Computed values

With DFT-r2SCAN, we obtain for hexagonal Ta$_3$MnS$_6$ (space group P6$_3$22) a bulk modulus of 80 GPa.